Simulation summary

Li2Pt [P6/mmm], (11-20)-oriented surface, thickness t = 10.4 Å by r²SCAN → density of states within about 0.2 eV of the Fermi level 0.229 states/eV per atom
tetragonal CsO2 [I4/mmm] by GGA-PBE → density of states within about 0.2 eV of the Fermi level 2.255 states/eV per atom, mean Fermi velocity 0.842 10⁵ m/s
CsCl-type MgY by GGA-PBE → density of states within about 0.2 eV of the Fermi level 1.279 states/eV per atom, mean Fermi velocity 3.084 10⁵ m/s
CoWP [Pnma], (010)-oriented surface, thickness t = 5.6 Å by GGA-PBE → density of states within about 0.2 eV of the Fermi level 0.947 states/eV per atom
AuCu [Pmmn], (100)-oriented surface, thickness t = 8.4 Å by LDA → density of states within about 0.2 eV of the Fermi level 0.329 states/eV per atom
PdNiSi2 [P2_1], (001)-oriented surface, thickness t = 4.6 Å by GGA-PBEsol → density of states within about 0.2 eV of the Fermi level 0.384 states/eV per atom
Ba2PtAuAs2 [P-6m2] by GGA-PBE → density of states within about 0.2 eV of the Fermi level 0.352 states/eV per atom, shear modulus (Hill average) 28.59 GPa, Young's modulus (Hill average) 73.72 GPa, elastic constant C11 119.2 GPa, elastic constant C12 59.00 GPa, elastic constant C13 27.34 GPa
FeCoB2 [Pmc21], (010) surface, 7.8 Å film by GGA-PBEsol → density of states within about 0.2 eV of the Fermi level 0.764 states/eV per atom, spin polarisation near the Fermi level -39.37 %, largest spin moment on one atom 2.068 μB
Pt3Pd2 [C2/m] by vdW-DF-C09 → density of states within about 0.2 eV of the Fermi level 1.779 states/eV per atom
AlB2P2As [P3m1] by GGA-PBEsol → density of states within about 0.2 eV of the Fermi level 0.226 states/eV per atom, shear modulus (Hill average) 51.19 GPa, Young's modulus (Hill average) 132.7 GPa, elastic constant C11 177.3 GPa, elastic constant C12 21.06 GPa, elastic constant C13 95.59 GPa
NbWGe2Si2 [Amm2], (010)-oriented surface, thickness t = 9.4 Å by GGA-PBEsol → density of states within about 0.2 eV of the Fermi level 0.584 states/eV per atom
Nb2GeSe [Imm2], (100)-oriented surface, thickness t = 6.9 Å by PBE+SOC → density of states within about 0.2 eV of the Fermi level 0.869 states/eV per atom
Co3Al8 [C2/m], (100) surface, 8.0 Å film by r²SCAN → density of states within about 0.2 eV of the Fermi level 0.398 states/eV per atom
CoCu2 [P-3m1], (0001)-oriented surface, thickness t = 12.7 Å by GGA-PBE → density of states within about 0.2 eV of the Fermi level 0.863 states/eV per atom, spin polarisation near the Fermi level -59.58 %, largest spin moment on one atom 1.614 μB
Ag2Ni3Sn2 [Cm], (010)-oriented surface, thickness t = 4.0 Å by r²SCAN → density of states within about 0.2 eV of the Fermi level 0.857 states/eV per atom
Ru3Ga [P6_3/mmc], (0001)-oriented surface, thickness t = 6.5 Å by GGA-PBE → density of states within about 0.2 eV of the Fermi level 1.223 states/eV per atom, spin polarisation near the Fermi level -17.71 %, largest spin moment on one atom 0.317 μB
fluorite-type CoSi2 [Fm-3m], (111)-oriented surface, thickness t = 12.3 Å by PW91 → density of states within about 0.2 eV of the Fermi level 0.520 states/eV per atom
Nb2RhGa [Pmmm], (110) surface, 11.6 Å film by PW91 → density of states within about 0.2 eV of the Fermi level 0.733 states/eV per atom
ScTaAl2 [Pmn2_1], (100)-oriented surface, thickness t = 7.6 Å by GGA-PBEsol → density of states within about 0.2 eV of the Fermi level 0.843 states/eV per atom
ordered W0.5Mo0.5N [P-6m2], (11-20)-oriented surface, thickness t = 4.3 Å by GGA-PBEsol → density of states within about 0.2 eV of the Fermi level 0.635 states/eV per atom
AgCu [C2/m], (001) surface, 12.9 Å film by GGA-PBEsol → density of states within about 0.2 eV of the Fermi level 0.324 states/eV per atom
FeCo2, (001) thin film, ~8 Å slab cut parallel to {0001} of the hexagonal parent structure, with Ru occupying the outermost Fe sites by r²SCAN → density of states within about 0.2 eV of the Fermi level 0.866 states/eV per atom, spin polarisation near the Fermi level -41.36 %, largest spin moment on one atom 2.836 μB
Fe2P-type Pd2Si, (10-10)-oriented surface, thickness t = 11.2 Å by GGA-PBE → density of states within about 0.2 eV of the Fermi level 0.269 states/eV per atom
Fe4Ni [I4/mmm], (001)-oriented surface, thickness t = 21.3 Å by GGA-PBE → density of states within about 0.2 eV of the Fermi level 1.036 states/eV per atom, spin polarisation near the Fermi level -62.64 %, largest spin moment on one atom 2.855 μB